Computed values

monoclinic Sr4Mg4Ga3Sn in Pm
functional: HSE06 hybrid DFT
remark: doubtful: it includes the strain energy of another functional's geometry
energy of formation: -0.40 eV per atom

Ra2LuMoO6 in Fm-3m
functional: r2SCAN meta-GGA
energy of formation: -3.00 eV per atom

tetragonal LaZnRhGe2 in I-4m2
functional: optB88-vdW
remark: doubtful: it includes the strain energy of another functional's geometry
energy of formation: -0.60 eV per atom

TlGeF2Br in P21/m
functional: r2SCAN+rVV10
remark: doubtful: it includes the strain energy of another functional's geometry
energy of formation: -1.74 eV per atom

tetragonal ZrRhAu in I4mm
functional: WC
remark: doubtful: it includes the strain energy of another functional's geometry
energy of formation: -0.69 eV per atom

monoclinic Ca4MgCdP2As2 in Cm
functional: WC
remark: doubtful: it includes the strain energy of another functional's geometry
energy of formation: -1.02 eV per atom

monoclinic Cu2Ga4P2SeS3 in C2
functional: DFT (PBEsol)
energy of formation: -0.51 eV per atom

monoclinic VSnS2Se2 in P2/m
functional: r2SCAN+D3(BJ)
energy of formation: -0.66 eV per atom

Ta4NbC4 in I4/m
functional: DFT-LDA
remark: doubtful: it includes the strain energy of another functional's geometry
energy of formation: -0.73 eV per atom

tetragonal Sc4AsSe3 in I4/mmm
functional: PET-OMat-S (machine-learned potential)
energy of formation: -1.56 eV per atom

tetragonal SrTe3 in P-42_1m
functional: DFT-LDA
remark: doubtful: it includes the strain energy of another functional's geometry
energy of formation: -0.83 eV per atom

CeO in Fm-3m
functional: r2SCAN meta-GGA
energy of formation: -3.06 eV per atom

monoclinic Li2ZnSiSe2Te2 in C2
functional: WC
energy of formation: -0.63 eV per atom

monoclinic Bi2Sb4S3Te6 in Cm
functional: PET-OMat-S+D3(BJ) (machine-learned potential)
energy of formation: -0.22 eV per atom

orthorhombic In4GaN5 in Imm2
functional: r2SCAN+SOC
energy of formation: -0.17 eV per atom

GaAl4PAs4 in Imm2
functional: SevenNet-0 (machine-learned potential)
energy of formation: -0.49 eV per atom